Calculated properties

hexagonal tantalum nitride (TaN) in P-62m, #189, vacancy-mediated migration of iridium, on Ta's site, paired with a vacancy of Ta, rich limits set by the pure elements or spontaneous vacancies, ignoring other compounds by PBEsol on r²SCAN geometries (remark: the same calculation in r2SCAN missed its lab check; may not be converged with the cell's size; diffusion in real samples may be far faster) => activation energy of diffusion with equilibrium vacancies (Ta-rich) 6.53 eV, activation energy of diffusion with equilibrium vacancies (N-rich) 3.84 eV
SiCl2N(CH3)2* → SiClN(CH3)2* + Cl* on the Mo/Si-terminated (110) surface of tetragonal MoSi2 by r²SCAN+rVV10//rev-vdW-DF2 (remark: not checked against measurements) => reaction energy (each species adsorbed separately) -0.32 eV
0.25 ML O(fcc)/Ir(111)-(2×2), N atom (in C4H12N2Si; bonded to 2 C and Si, and to Ir of the surface) of reacted SiH2(NMe2)2 (split into C4H12N2Si (on Ir and O), H (on O) and H (on Ir)), coverage 0.98 per nm² by r²SCAN+rVV10 (remark: other products may be lower) => bond length N-C 1.48 Å, bond length N-Si 1.83 Å, bond length N-Ir (to the surface) 2.21 Å, height above the adsorbate-free surface's top heavy atom 1.0 Å
single Au adatom at an A step (with a square microfacet) of Ti(0001) by transition-state theory on PBEsol (remark: the same calculation in r2SCAN+rVV10 missed its lab check on barriers; the prefactor is assumed, and may be tenfold off) => rate per path of descending the step by exchange (25 °C) 3.5e+07 s⁻¹, rate per path of descending the step by exchange (100 °C) 3e+08 s⁻¹, rate per path of descending the step by exchange (250 °C) 3.5e+09 s⁻¹, rate per path of descending the step by exchange (400 °C) 1.4e+10 s⁻¹
amorphous In-Ga-Zn-O (In:Ga:Zn = 4:1:1), 102 O atoms, defect-free, quenched sample 5 by r²SCAN (remark: not checked against measurements; a learned potential made the glass) => mean initial-state O 1s binding-energy shift (of the 15 bonded to 2 In and 1 Ga, relative to the mean of all) -0.04 eV, mean initial-state O 1s binding-energy shift (of the 11 bonded to 2 In, 1 Ga and 1 Zn, relative to the mean of all) 0.12 eV, mean initial-state O 1s binding-energy shift (of the 4 bonded to 2 In and 1 Zn, relative to the mean of all) -0.34 eV, mean initial-state O 1s binding-energy shift (of the 11 bonded to 3 In, relative to the mean of all) -0.30 eV, mean initial-state O 1s binding-energy shift (of the 8 bonded to 3 In and 1 Ga, relative to the mean of all) 0.17 eV, mean initial-state O 1s binding-energy shift (of the 18 bonded to 3 In and 1 Zn, relative to the mean of all) 0.04 eV
amorphous In-Ga-Zn-O (In:Ga:Zn = 3:1:1), O atom (neighbours Ga at 1.94 Å (which has 4 O), Zn at 2.06 Å (4 O), In at 2.20 Å (5 O), In at 2.40 Å (5 O); 2.63 Å from the defect) at an O vacancy (charge +2; the missing O was bonded to 3 In; nearest metals In at 2.2 Å, In at 2.5 Å, In at 3.1 Å, Ga at 3.5 Å and In at 3.5 Å) by LAK on r²SCAN geometries (remark: such values missed their lab check; a learned potential made the glass; the sign means little, as η is near 1) => quadrupole coupling C_Q of ¹⁷O 3.18 MHz, field-gradient asymmetry η 0.98
magnesium and vanadium co-doped AlN, hexagonal BN-like polymorph with planarity enforced, 8.33% and 4.17% of cation sites respectively, stress-free, one quasi-random Al42Mg4V2N48 cell by r²SCAN+rVV10 => effective coordination number of N 4.6, mean bond length of N 1.950 Å
amorphous In-Ga-Zn-O (In:Ga:Zn = 2:1:2), O atom (bonded to 2 In and 2 Zn at 2.05 to 2.16 Å), defect-free, quenched sample 7 by HSE06 on r²SCAN geometries (remark: such values missed their lab check; a learned potential made the glass; the sign means little, as η is near 1) => quadrupole coupling C_Q of ¹⁷O -2.46 MHz
rearranged form of amorphous Si3N4 with NH2 and NH, one impact of a neutral 50 eV Ar atom, incident at 75° from the normal, on a line that passes 0.93 Å from H 0.8 Å below the top and 1.55 Å from N 1.4 Å below the top, slab at 0 K, depths below the host's highest atom, negative above it by r²SCAN molecular dynamics (remark: one trajectory, not a mean; a learned potential made the glass) => distance from the projectile to its nearest atom (at 22.6 fs) 1.92 Å, distance from the projectile to its nearest atom (at 27.2 fs) 2.18 Å, distance from the projectile to its nearest atom (at 54.4 fs) 3.15 Å, distance from the projectile to its nearest atom (at 81.6 fs) 2.03 Å, distance from the projectile to its nearest atom (at 108.7 fs) 2.21 Å, distance from the projectile to its nearest atom (at 135.8 fs) 3.32 Å
gaseous Cr(CO)4(SMe2)⁻, doublet, anion of: tetracarbonyl(dimethyl sulfide)chromium by ωB97X-D3(BJ) => highest Hirshfeld spin population on one carbonyl ligand 0.23, Hirshfeld spin population on the dimethyl sulfide ligand 0.07
the reaction AlBr* + H* → Al* + HBr* on Al-terminated D023-ZrAl3(110) by harmonic transition-state theory on rev-vdW-DF2 (remark: this method missed its lab check on barriers; the path's real top is probably higher; only an estimate, as no saddle converged) => log10 of the forward rate constant in s⁻¹ (200 °C, per site at unit coverages) -3.4, log10 of the forward rate constant in s⁻¹ (300 °C, per site at unit coverages) -0.3, log10 of the forward rate constant in s⁻¹ (400 °C, per site at unit coverages) 1.9, log10 of the backward rate constant in s⁻¹ (300 °C, per site at unit coverages) 12.1
the gas-phase abstraction Ti(N(CH3)2)2Cl2 + Cl → Ti(CH3NCH2)(N(CH3)2)Cl2 + HCl by ωB97X-D3(BJ) => Hirshfeld charge on the Ti in the first product 0.38 e, Cl-H distance (new bond in the second product) 1.28 Å, Cl-H Mayer bond order (new bond in the second product) 0.99, Hirshfeld charge on the Cl in the second product -0.13 e
NF3 adsorbate on Si(110) with a complete Si–H termination layer, coverage 0.80 per nm², reacted: split into NHF2 (with H from the surface, unbound) and F (on Si), 1 F-N bond opened by HSE06-D3//r²SCAN+rVV10 (remark: not checked against measurements; other products may be lower) => reactive adsorption energy from the gas (negative if exothermic) -3.28 eV
Se substituted for the threefold-coordinated N of a dangling bond backed by three Ga, near the interface of SiO2 with the polar faces of GaN, 1.0 Å into the GaN from interface 2, the N face, (000-1), of GaN against SiO2 by HSE06 (remark: one site in one model; its depth differs with its charge) => net spin moment (charge state +2) 0.00 μB, length of the Se atom's shortest bond, to O (charge state +2) 1.843 Å, intrinsic atomic orbital (IAO) charge of the Se atom (charge state +2) 0.51 e
a-Ga2O3, O atom (bonded to 3 Ga; 3.82 Å from the defect) at interstitial H (charge -1; as a hydroxyl; nearest metals Ga at 2.5 Å, Ga at 2.6 Å, Ga at 3.1 Å, Ga at 3.1 Å and Ga at 3.2 Å) by r²SCAN (remark: not checked against measurements; a learned potential made the glass; metals trap two of the electrons; includes a lasting rearrangement of the glass; without the cell's charged background, about 0.2 eV higher per unit of positive charge; with the core hole its sign may differ) => initial-state O 1s binding-energy shift (relative to its element's mean in the defect-free film) -0.02 eV, initial-state O 1s binding-energy shift (relative to the same atom without the defect) -0.04 eV
surface reaction CH4(ads) → CH3(ads) + H(ads) on Al/Co-terminated CoAl(110) initially covered with Al(CH3) at 6.6 per nm², 0.91 nm² cell by r²SCAN+rVV10//rev-vdW-DF2 (remark: the same calculation in rev-vdW-DF2 missed its lab check on clean surfaces' barriers; the layer rearranges into a higher form than its reference, and a lower one may exist; the barrier may be too high, as the path starts above the reactants' lowest state; the slab's lower magnetic state isn't used) => reverse activation barrier from the separately adsorbed products 0.62 eV
dissociation of adsorbed SiCl2 into adsorbed SiCl and Cl on the O-covered, Si-terminated CoSi2(111) surface (10.8 O nm⁻²), 1.12 nm² cell by RPBE//rev-vdW-DF2 (remark: the surface itself rearranges; the layer rearranges into a lower form than its reference; an adsorbed state may be short-lived; the layer has a lower arrangement that the search missed; may include a further rebuilding of the surface; only an estimate, as no saddle converged) => reverse activation barrier from the separately adsorbed products 1.29 eV
elementary step *HN(CH3)2 → *N(CH3)2 + *H on the Ni/Si-terminated (010) facet of NiSi in the cell setting with b < a < c by optB88-vdW//rev-vdW-DF2 (remark: not checked against measurements) => reaction energy (each species adsorbed separately) -0.24 eV
α-cristobalite SiO2(101) with 4.9 single silanols per nm², C atom (in C2H6O3P; bonded to 3 H and O; one of 2 alike) of the adsorbed product of the step O-H* + PO(OMe)3 → O-PO(OMe)2* + MeOH, coverage 0.61 per nm² by r²SCAN on r²SCAN+rVV10 geometries (remark: the product may have lower forms) => Bader charge of C (ground state) 0.42 e, Bader charge of C (with the core hole, counting its charge) -0.59 e, adsorbate's gain of Bader electrons with the core hole (which overstates the charge transfer) 0.07, range of the initial-state C 1s shifts over the like atoms (highest less lowest) 0.20 eV
clean InP(110) surface, etch step HCl(g) → Cl (on 1 In) + H (on 1 P) (HCl splitting its H-Cl bond, starting over In and P), 1.47 nm² cell by rev-vdW-DF2//r²SCAN+rVV10 (remark: not checked against measurements) => adsorption energy before reaction (negative if bound) -0.30 eV, reaction energy (from the separated reactants to the product) -1.25 eV, energy of the same dissociation (from the separated reactants to its lowest product found, which may be bonded otherwise than in the equation) -1.37 eV
tetragonal zirconium silicate (ZrSiO4) in I4_1/amd, #141, silver interstitial (Ag_i) by DD-RSH-CAM (remark: this charge state isn't settled) => distance from the Ag atom to its nearest neighbour, O (charge -2) 2.26 Å, distance from the Ag atom to its nearest neighbour, Si (charge -4) 2.39 Å, distance from the Ag atom to its nearest neighbour, Si (charge -5) 2.40 Å
wet-etch scission of the Si-O bond in the silicon oxynitride cluster Si(NH2)2(OH)-OSiH3 by 2 × HF, 3 further explicit waters, etchant at 1 mol/L, its parts already together, associative path by PBE0-D3(BJ)/SMD//B3LYP-D4 (remark: this method missed its lab check) => Gibbs energy of the third intermediate relative to the separated reactants (adduct, 25 °C) -71.2 kJ/mol, Gibbs energy of the fourth transition state relative to the separated reactants (H transfer, 25 °C) -42.5 kJ/mol, Gibbs energy of the fourth intermediate relative to the separated reactants (adduct, 25 °C) -51.6 kJ/mol, Gibbs energy of the fifth transition state relative to the separated reactants (Si-O breaks, 25 °C) -37.8 kJ/mol, Gibbs energy of the product complex relative to the separated reactants (25 °C) -92.7 kJ/mol
dissociation of adsorbed Si3H8 into adsorbed SiH3SiHSiH3 and H on Cl-covered, Si-terminated tetragonal WSi2(112) (8.0 Cl nm⁻²), 1.24 nm² cell by optB88-vdW//rev-vdW-DF2 (remark: the same calculation in rev-vdW-DF2 missed its lab check on clean surfaces' barriers; the layer has a lower arrangement that the search missed; the surface itself rearranges; counts from the reactant's rearranged layer; the top may be too high, as its layer is in a higher form than the reactant's; may include a further rebuilding of the surface) => energy of the transition state relative to the gas-phase reactant 1.01 eV, energy of the transition state less that on the clean surface, both relative to the gas 1.25 eV
ligand-exchange intermediate for ReCl5(g) + AlI3(g) → ReCl4I(g) + AlClI2(g), triplet, with both the old and the new bonds by ωB97X-D3(BJ) => Al-Cl distance (bond that the reaction forms) 2.24 Å, Al-Cl Mayer bond order (bond that the reaction forms) 0.75
O_i near the interfaces of the HfO2/SiO2/Si(001) stack, 0.8 Å into the Si from interface 1, the upper (001) face of Si against SiO2, bonded to 2 Si at charge 0, bonded to 2 Si at charge -2 by HISS (remark: one site in one model; the defect moves or rebonds away from this site; not converged with the cell's size; its depth differs with its charge; the same calculation in HSE06 missed its lab check) => transition level above valence band of Si (0/-2) 1.25 eV
diamond (carbon), substitutional tungsten atom (WC), charge +1, spin 1/2, about D2d symmetry, nucleus: W with 12 C at 1.86 to 2.60 Å, part of the defect and with the most spin by r²SCAN on HSE06 geometries => net spin on the atom (in its Voronoi cell) 0.678 electrons
one adsorbed Nb atom on an Pd(111) substrate by r²SCAN+rVV10 (remark: this method missed its lab check on metal adatoms; the slab's magnetism may be an artefact) => adsorption energy from the free atom (negative if bound) -5.998 eV
HfZrO4 in Pc, Al on Hf's site next to Y on Hf's site, polar orthorhombic phase, Hf and Zr in alternate (001) planes, charge -1, spin 1/2, about C1 symmetry, nucleus: O with 1 Zr at 2.06 Å, 1 Hf at 2.10 Å and 1 Y at 2.14 Å, 2.92 Å from the atom with the most spin by DD-PBE0 on HSE06 geometries (remark: this charge is never the stable one) => isotropic ¹⁷O hyperfine coupling a -3.84 MHz, axial ¹⁷O hyperfine coupling b (A∥ = a + 2b) -3.70 MHz, quadrupole coupling eQVzz/h of ¹⁷O 1.44 MHz, net spin on the atom (in its Voronoi cell) 0.020 electrons
Cl-terminated Si0.5Ge0.5(100)-(2×1) with one Cl per dimer atom, etch step (*Si)SiCl3 + *Ge-Cl → *Si-*Ge + SiCl4(g), where the two that stay were already bonded before the step (SiCl4 leaving, with a neighbour's Cl; once the site has reacted with 2 HCl), at the Si that starts bonded to Cl at 2.04, Cl at 2.04, Cl at 2.04 and Si at 2.38 Å, whose 2.38 Å bond breaks, 1.22 nm² cell by RPBE//r²SCAN+rVV10 (remark: r2SCAN+rVV10 missed its lab check on desorption; includes the strain of a crowded layer; may include the relief of strain in an etched pit; one random arrangement of the alloy) => reaction energy (to the separated products) -1.30 eV, desorption energy of the gaseous product -0.75 eV
Al(hfac)I2 adsorbed on Al/Cu-terminated θ-CuAl2(101), hfac: hexafluoroacetylacetonate by r²SCAN+rVV10//rev-vdW-DF2 (remark: the same calculation in rev-vdW-DF2 missed its lab check on binding energies; some starts fell apart, so it may be short-lived) => harmonic free energy of adsorption at 10 Pa (200 °C) -0.61 eV, harmonic free energy of adsorption at 10 Pa (300 °C) -0.30 eV, harmonic free energy of adsorption at 10 Pa (400 °C) 0.00 eV
gas-phase dissociative ionization e⁻ + ScCl2(SMe) → ScCl2 + SMe⁺ (rearranged) + 2 e⁻ by ωB97M-V//ωB97X-D3(BJ) (remark: not checked against measurements; unsure, as CCSD(T) disagrees) => thermochemical threshold energy at 0 K 11.46 eV
bare m-HfO2(-111), band of the antisymmetric deformation of CH3 bonded to Si (6 modes per cell) at the reacting site after the step SiMe3Cl → SiMe3* + Cl*, 1.3 nm² cell by rev-vdW-DF2 (remark: not checked against measurements; the product may have lower forms) => infrared intensity (per cell, field normal to the surface) 4.4 km/mol